amorphous phosphosilicate with a 1:8 phosphorus-to-silicon atom ratio (represented by Si₃₂P₄O₇₄), reaction Si-O + CH3OH → Si-OCH3 + H-O of one molecule with one Si-O bond, at one 1.62 Å bond picked as typical, with the attacked Si bonded to 4 O, and the leaving O to 2 Si at an angle of 131° to the bond by r2SCAN+rVV10 (remark: not checked against measurements; the glass is a bond-switching model) -> relative energy ΔE of the reactant complex (free gas + empty glass = 0) -0.38 eV
Ta₂O₅ in the amorphous state, reaction Ta-O + HCl → Ta-Cl + H-O of one molecule with one Ta-O bond, at one 2.01 Å bond picked for a low transition state, with the attacked Ta bonded to 5 O, and the leaving O to 3 Ta at angles of 100° and 141° to the bond by r2SCAN+rVV10 (remark: not checked against measurements; a learned potential made the glass; the search is unsure in glasses with a metal) -> relative energy ΔE of the reactant complex (free gas + empty glass = 0) 0.01 eV
amorphous Si2N2O, reaction Si-N + CH3OH → Si-OCH3 + H-N of one molecule with one Si-N bond, at one 1.73 Å bond picked for a low transition state, with the attacked Si bonded to 1 O and 3 N, and the leaving N to 3 Si at angles of 93° and 156° to the bond by PBE0-D3(BJ) on r2SCAN+rVV10 geometries (remark: not checked against measurements; a learned potential made the glass; other bonds change too) -> relative energy ΔE of the reactant complex (free gas + empty glass = 0) -0.17 eV
amorphous silicon oxycarbide with 9% C and no H (modelled as Si42C10O64), reaction Si-C + CH3OH → Si-OCH3 + H-C of one molecule with one Si-C bond, at one 1.95 Å bond picked as typical, with the attacked Si bonded to 2 O and 2 C, and the leaving C to 4 Si at angles of 96°, 103° and 127° to the bond by PBE0-D3(BJ) on r2SCAN+rVV10 geometries (remark: not checked against measurements; the glass is a bond-switching model) -> relative energy ΔE of the reactant complex (free gas + empty glass = 0) -0.60 eV